Q: What does DFT-PBEsol give for BiSb3Se6 (C2/c)?
A: The density is 6.946 g/cm³, the mean distance to the nearest neighbour is 2.858 Å, the lattice constant a is 7.801 Å, the lattice constant b is 21.66 Å, the lattice constant c is 6.384 Å and the β of the conventional cell is 111.7 °.

Task: estimate the DFT-HSE06 result for Ca1 Cl2 Hg1 O2 Pb1 (Cm).
Answer: density 6.185 g/cm³, mean distance to the nearest neighbour 2.376 Å, lattice constant a 12.06 Å, lattice constant b 3.751 Å, lattice constant c 7.710 Å and β of the conventional cell 122.0 °

Task: estimate the DFT-PBEsol result for Cu6MnO8 (Fm-3m).
Answer: density 6.526 g/cm³, mean distance to the nearest neighbour 1.994 Å, lattice constant a 8.312 Å and mean distance from the Cu site to its 6 nearest neighbours 2.083 Å

Q: What does DFT-r2SCAN give for Au5NiP (P4/mmm)?
A: The density is 15.04 g/cm³, the mean distance to the nearest neighbour is 2.670 Å, the lattice constant a is 4.071 Å, the lattice constant c is 7.161 Å and the mean distance from the P site to its 8 nearest neighbours is 2.613 Å.

Task: estimate the DFT-r2SCAN result for silver lithium indium telluride (AgLiIn2Te4) (I-4).
Answer: density 5.273 g/cm³, mean distance to the nearest neighbour 2.778 Å, lattice constant a 6.503 Å, lattice constant c 12.73 Å and mean distance from the Li site to its 4 nearest neighbours 2.760 Å

Task: estimate the DFT-r2SCAN result for Cu2CdPbSeS3 (P1).
Answer: density 5.642 g/cm³, mean distance to the nearest neighbour 2.376 Å, lattice constant a 5.673 Å, lattice constant b 5.679 Å, lattice constant c 6.936 Å and mean distance from the Pb site to its 4 nearest neighbours 2.652 Å

Task: estimate the DFT-PBEsol result for FeRuGa intermetallic (Cm) (remark: not the ground state).
Answer: density 9.933 g/cm³, mean distance to the nearest neighbour 2.495 Å, lattice constant a 5.918 Å, lattice constant b 8.205 Å, lattice constant c 6.413 Å and β of the conventional cell 103.2 °

Task: estimate the DFT-r2SCAN result for lead oxide (PbO) (Pm-3m).
Answer: density 11.51 g/cm³, mean distance to the nearest neighbour 2.755 Å, lattice constant a 3.182 Å and mean distance from the Pb site to its 8 nearest neighbours 2.755 Å
Experiment gives PbO (phase not stated) a density of 9.14 g/cm³ (298 K).